Simulation summary

[r2SCAN+rVV10] two-dimensional GeS monolayer with the SnS-type lattice, at +2% strain along the zigzag axis with the other axis held, relaxed from a polar start (remark: not checked against measurements): valence band maximum at the Γ point with respect to the top-surface vacuum level = -5.340 eV, CBM energy at 0.77 of the distance from Γ to Y, referenced to the top-surface vacuum level = -3.289 eV
[LAK] an O vacancy in a stack of amorphous SiO2 between TaN(001) electrodes with 4.0 more O per nm², 2.0 Å from the electrode's outer plane at interface 2, at a site bonded to 1 Si + 1 Ta, 8.0×10¹³ per cm² (remark: one site in one model; in the electrode's N vacancy, the O ends in a void beside the site; not checked against measurements): ΔE(O at this site → O interstitial inside the metal electrode), negative if downhill = 3.64 eV, gettering energy of this site's O at pre-existing N vacancies in the electrode (negative = favorable) = 3.96 eV
[PBE0-D3(BJ)//ωB97X-D3(BJ)] the gas-phase dissociative ionization e⁻ + GeMeCl2 → GeCl2⁺ + CH3 + 2 e⁻ (remark: not checked against measurements): 0 K thermochemical limit for the reaction = 11.34 eV
[PBEsol] SnS-type monolayer SnS, at -2% biaxial strain, in a form with no polar shift, on the polar form's lattice (remark: not checked against measurements; it has no polar well): relative energy E_rel with the polar configuration as reference = 0.00 meV per 4-atom cell
[ωB97M-V/SMD//B3LYP-D4] aqueous cleavage of the Si-H bond of Si(OSiH3)3-H (a cluster model of silicon's native oxide) by water (helped by NH3), 3 further explicit waters, etchant at 1 mol/L, associative path (remark: this method missed its lab check): reactant-complex free energy at 25 °C, referenced to the free reactants = 38.2 kJ/mol, first transition-state free energy with respect to infinitely separated reactants (silicon–oxygen bond formation and hydrogen transfer, 25 °C) = 58.1 kJ/mol, ΔG(INT) vs. separated reactants (adduct, 25 °C) = 38.6 kJ/mol, ΔG(TS2, Si–H cleavage + H transfer) vs. separated reactants at 25 °C = 82.2 kJ/mol, Gibbs free energy change from the separated reactants to the product complex at 25 °C = -59.0 kJ/mol
[HSE06] magnesium oxide, Ba_Mg defect, neutral: isotropic on-site force constant of Ba = 19.4 eV/Å²
[HSE06-D3//r2SCAN+rVV10] adsorbed TiCl4 on β-Ga2O3(010) after fluorination to 2.9 terminal plus 8.7 bridging F per nm², coverage 0.73 per nm², intact (remark: not checked against measurements; the surface is metastable, as it has a lower form): adsorption energy, negative when adsorption is favourable = -1.47 eV
[r2SCAN ΔSCF on r2SCAN+rVV10 geometries] Si(100)-(2×1):H,OH with one of each on every dimer and all OH along the same edge of the row, Ga atom (bonded to 3 C, and to O of the surface) of intact adsorbed GaMe3, coverage 0.85 per nm² (remark: its lab check passed, but had no case like this; its calibration, in a metal, may not carry over): EB(Ga 2p3/2) (adsorbate-free surface E_vac = 0, calibrated to one experimental line) = 1120.89 eV
[PBEsol] wurtzite AlN with Mg on 25% of the cation sites and Zr on 25% of the cation sites, with the dopants filling whole columns along c, stress-free, Al24Mg12Zr12N48 cell (remark: not checked against measurements): lattice parameter a = 3.340 angstrom, unit-cell edge c = 4.960 angstrom
[RPBE//rev-vdW-DF2] OBO adsorbed on Mo(110) (remark: the same calculation in rev-vdW-DF2 missed its lab check): energy of formation from H2O(g), BH3(g) and H2(g) = -2.86 eV
[ωB97X-D3(BJ)] gaseous IrOCl, name: chlorooxoiridium: Ir partial atomic charge (Hirshfeld) = 0.23 e, O partial atomic charge (Hirshfeld) = -0.15 e, Cl partial atomic charge (Hirshfeld) = -0.07 e
[harmonic transition-state theory on RPBE//rev-vdW-DF2] conversion of adsorbed NH3 and adsorbed oxygen into adsorbed NH2 and adsorbed OH on Al/Sc-terminated Al3Sc(111): log10(kf/s⁻¹) at 200 °C, per site at unit coverages = -1.4, log10(kf/s⁻¹) at 300 °C, per site at unit coverages = 0.9, log10(kf/s⁻¹) at 400 °C, per site at unit coverages = 2.5, log10 of the backward rate constant in site⁻¹ s⁻¹ at 300 °C and unit coverages = 8.5
[a mean-field microkinetic model on rev-vdW-DF2 (worse than guessing on published processes)] CoSi-on-CoSi(100) thermal ALD (Co/Si-terminated starting surface, Co(CH2CHCH2)(CO)3 pulse then SiH2I2 pulse), doses: 10 Pa for 2 s then 100 Pa for 10 s, with 5 s purges (remark: this model missed its lab check; growth from the precursor alone may be false; the model has no sink for the precursor's carbon, so any that stays limits growth; some by-products' volatility is assumed; by-products leave only because the model's crowding weakens their binding; self-limited growth, off the film's composition): net GPC (Co, 200 °C) = 8.4 atoms/nm², net GPC (Si, 200 °C) = 17 atoms/nm²
[ωB97X-D3(BJ)] exchange reaction RhF6(g) + Si2H6(g) → RhHF5(g) + SiH3SiH2F(g) (remark: a species has a lower, rearranged form): interatomic distance R(Rh-H) of the newly created bond in the first product = 1.55 angstrom, Mayer's bond order for the new rhodium-hydrogen bond in the first-listed product = 0.82, Hirshfeld charge q(Rh) in the first product = 0.92 e
[HSE06] aluminum nitride, Zr_Al-V_Al associate, in its lowest form at each charge (remark: not checked against measurements): trap level Et − Ev (0/-) = 1.98 eV, dε(0/-1)/dP, referenced to the VBM = 0 meV/GPa, d[EC − ε(0/-1)]/dP = 44 meV/GPa
[r2SCAN] orthorhombic Pbcn (non-polar) Hf0.5Zr0.5O2 doped with Mo at a 12.5% cation-site fraction, charge balanced by cation vacancies at a 6.25% cation-site fraction, stress-free, one quasi-random Zr14Hf12Mo4O64 cell (remark: not checked against measurements): energy referenced to the polar Pca21 structure = -13.9 meV per formula unit
[r2SCAN] additional aluminum atom in the amorphous Ta2O5 matrix, charge +3, mean over cells' lowest sites (remark: a learned potential made the glass): q_Bader(Al) = 2.60 e, net spin magnetization = 0 μ_B
[a mean-field microkinetic model on rev-vdW-DF2 (worse than guessing on published processes)] thermal ALD of Rh on Rh(211) using Rh(acac)(CO)2 and NH3, doses: 10 Pa for 2 s then 100 Pa for 10 s, with 5 s purges, acac: acetylacetonate (remark: this model missed its lab check; every site acts as a step edge in the model; the precursor already loosens a ligand as it lands; the model has no sink for the precursor's carbon, so any that stays limits growth; saturation is unsure, as dense layers rebuild the surface; rests on which adsorbates are assumed to crowd each other; the precursor may go on decomposing, so the real window may end far lower; the film may be impure): ALD window lower temperature limit, 50–400 °C scan = 350 °C
[r2SCAN+rVV10] bare Cu(111), inhibitor layer of iodoethane (bound by EtI → C2H5* + I*), 1.48 nm² cell, 0.7 molecules per nm²: average C-Cu distance in the surface bonds = 2.25 angstrom, Bader charge of the largest adsorbed moiety of a molecule, averaged over the molecules = -0.32 e, change in surface dipole moment per simulation cell from the uninhibited surface (positive when its positive end faces outward) = 0.29 e Å
[ωB97M-V//ωB97X-D3(BJ)] gas-phase dissociative ionization e⁻ + TaCl(OEt) → Ta(OEt)⁺ + Cl + 2 e⁻ (remark: not checked against measurements; a ground state's spin is unsure; spin-contaminated): 0 K thermochemical limit for the reaction = 11.98 eV
[PBEsol] (120) twin boundary in m-HfO2 (remark: not checked against measurements; a lower structure may exist): work of separation = 1.80 J/m2
[r2SCAN-D4//ωB97X-D3(BJ)] the gas-phase dissociative ionization e⁻ + TeO2(OH)2 → TeO(OH)2 + O⁺ + 2 e⁻ (remark: not checked against measurements): 0 K thermochemical limit for the reaction = 15.93 eV
[HSE06 ΔSCF on r2SCAN+rVV10 geometries] hydroxyl-covered anatase TiO2(001) with a terminal OH density of 4.7 × 10¹⁴ cm⁻², O atom (in C9H21O6Ti; bonded to C and O; accepting an H bond from O) of the adsorbed product of the step O-Ti(OiPr)3* + O3 → O-Ti(OiPr)2(OCMe2-OOOH)* (earlier: Ti(OiPr)4 binds at O-H and loses OiPr as iPrOH), coverage 0.78 per nm² (remark: not checked against measurements; the real surface's full reconstruction is left out; the product may have lower forms): chemical shift ΔEb of the oxygen 1s binding energy relative to oxygen bonded to oxygen in O3 vapour = -3.37 eV
[HISS] O-vacancy defect near the interface of an amorphous HfO2 film on amorphous InGa3Zn2O8, 0.9 Å into the amorphous HfO2 from interface 2, at a site bonded to 2 Hf + 1 Zn, Fermi level at the VBM of amorphous InGa3Zn2O8, against O2 molecules (remark: one site in one model; not checked against measurements): formation energy of the +1 charge state = 1.50 eV
[r2SCAN+rVV10] amorphous-phase ZrO2, reaction Zr-O + NH3 → Zr-NH2 + H-O of one molecule with one Zr-O bond, at one 2.03 Å bond picked for a low transition state, with the attacked Zr bonded to 7 O, and the leaving O to 3 Zr at angles of 106° and 110° to the bond, in the product (remark: a learned potential made the glass; other bonds change too; the attacked bond doesn't fully break): q_Bader(attacked Zr) = 2.63 e, QTAIM charge of the leaving O atom = -1.31 e, Bader charge q of the N from the incoming molecule = -1.38 e, AIM charge on the hydrogen atom being transferred = 0.63 e
[transition-state theory with Eckart tunneling on ωB97M-V//ωB97X-D3(BJ)] gas-phase oxidative addition Rh(C2H4)Cp + H2O → RhH(C2H4)Cp(OH) (remark: this method missed its lab check on rates; may be far slower at low pressure): common logarithm of the limiting high-pressure reaction probability per collision at 100 °C = -9.8, common logarithm of the limiting high-pressure reaction probability per collision at 200 °C = -8.7, common logarithm of the limiting high-pressure reaction probability per collision at 300 °C = -8.0, common logarithm of the limiting high-pressure reaction probability per collision at 400 °C = -7.4
[HSE06 on r2SCAN geometries] non-crystalline In–Ga–Zn oxide with [In]:[Ga]:[Zn] = 1:1:4, In atom (with a share of the trapped electrons; neighbours O at 2.14, 2.15, 2.30 and 2.46 Å; nearest metal In at 2.79 Å; 4.9 Å from the defect) at interstitial H (charge -1; as a hydroxyl; nearest metals In at 2.5 Å, Zn at 2.7 Å, Zn at 2.7 Å, Zn at 2.7 Å and Zn at 2.7 Å) (remark: such values missed their lab check, which had only other elements; a learned potential made the glass; metals trap two of the electrons, and in HSE06 such forms are almost never as stable as charge +1; includes a lasting rearrangement of the glass): ¹¹⁵In quadrupolar coupling constant C_Q = 474 MHz, asymmetry ηQ of the quadrupole coupling tensor = 0.73
[r2SCAN-D4/SMD//B3LYP-D4 with 12 explicit outer waters] reaction of [Pb(H2O)6]²⁺ with H3SiO4⁻ in water to give [Pb(H3SiO4)(H2O)3]⁺ and 3 H2O, ligand, in any protonation state: silicate (remark: the same calculation in ωB97M-V/SMD missed its lab check; the method's mean absolute error on like measurements is 1.9 log units): log10 of the stability constant at 25 °C = 3.9
[HSE06 on r2SCAN+rVV10 geometries] Mg-substituted polar orthorhombic ZrO2 with Mg on 3.12% of cation sites and 1.56% of the O sites vacant to compensate it, stress-free, one quasi-random Zr31MgO63 cell, uniform polarization reversal with the polar and spacer layers swapping roles: calculated bandgap energy (at the transition state) = 5.4 eV
[PBE0-D3(BJ)] gas-phase reaction Ga(SiH3)Cl2 → Ga(SiH3)Cl + Cl: length of the Ga-Cl bond to the dissociating ligand before dissociation = 2.136 angstrom, sum of Wiberg-Mayer bond orders to the leaving ligand = 0.98, relaxed bond force constant k_relaxed for the bond that dissociates = 232 N/m, net Bader charge on the leaving group in the reactant = -0.59 e, non-ZPE-corrected dissociation energy to fragments in their unrelaxed geometries = 424 kJ/mol
[dielectric-dependent range-separated hybrid r2SCAN] indium atom replacing selenium in a free-standing 2H-WSe2 monolayer: q at EF = E_VBM + Eg/2 = 0.00 e, maximum stable defect charge q_max = 1 e, most negative thermodynamically stable charge = -1 e
[PBEsol on r2SCAN geometries] an extra Li atom in organosilicate glass (SiCOH) with CH2 as a quarter of its bridges, charge +1, mean over cells (remark: not checked against measurements; the glass is a bond-switching model): effective migration barrier over 10 Å, measured from the lowest site = 0.65 eV